DFT results

formula & symmetry & case & method & remark & result \\
\hline
In4GaPAs4 & Imm2 & - & MACE-MPA-0+D3(BJ) (machine-learned potential) & - & mean atomic volume 27 Å3/atom \\
FeCoNa₂F₆ & C2/m & (110)-oriented surface, d_slab = 8.9 Å & DFT (PBE) & - & IP 4.3 eV \\
Mo₂S₃Se & Pmn2₁ & neutral vacant selenium site (Va_Se), vs. pure elements, 24 atoms/cell & PBE+D3(BJ) & - & defect formation energy 2.8 eV \\
B1 scandium monoarsenide & - & neutral vacant scandium site (Va_Sc), As-rich limit, 32-atom supercell & DFT-LDA & doubtful: it includes the strain energy of another functional's geometry & defect formation energy 2.7 eV \\
VLi₃S₄ & P-43m & - & PET-OMAD-S (machine-learned potential) & - & E_f -1.1 eV per atom \\
Zn₄TeSe₃ & P-43m & lithium-on-zinc substitution (Li_Zn), on 1 of 16 sublattice sites & MACE-MPA-0+D3(BJ) (machine-learned potential) & - & ΔE_sub -0.8 eV \\
CoIrGeSi & P2₁ & - & DFT (PBEsol) & - & unit-cell parameter a 4.592 Å; b-axis length 4.705 Å; lattice parameter c 4.700 Å \\
β-cristobalite silicon dioxide & I-42d & hydrogen-on-oxygen substitution (H_O), on 1 of 16 sublattice sites & DFT (r2SCAN) & - & ΔE_sub 7.2 eV \\
HfWN & P31m & - & DFT-LDA & - & unit-cell parameter a 5.236 Å; lattice parameter c 4.937 Å \\
wurtzite cuprous chloride & - & (11-20)-oriented surface, d_slab = 7.7 Å & DFT-LDA & doubtful: it includes the strain energy of another functional's geometry & surface energy γ 0.2 J m-2 \\
PtIrGeSi & Pm & zinc-on-platinum substitution (Zn_Pt) (10-fold site), (001) biaxial strain ε∥ = -1.5% (ordered-cell indexing), 25% Zn & DFT (r2SCAN) & - & DOS within ~0.4 eV of EF 0.258 states/eV per atom \\
InFeCoZr₂ & Cmmm & - & PET-OMat-S (machine-learned potential) & - & E_f -0.3 eV per atom \\
In₂SbBi & P4mm & nanosheet, 2-layer slab & vdW-DF-cx & doubtful & DOS within ~0.2 eV of EF 0.268 states/eV per atom \\
Nb4FeSe8 & C2/m & - & DFT (PBE) & - & DOS within ~0.4 eV of EF 0.506 states/eV per atom \\
CuAgCl₂ & P3m1 & - & DFT (PBE) & - & mean atomic volume 23 Å3/atom \\
ScInN2 & Pmn21 & C substituting for N (next to 1 In and 3 Sc), 1 in 16 & DFT-LDA & doubtful & theoretical largest energy gap near the Fermi level 1.123 eV \\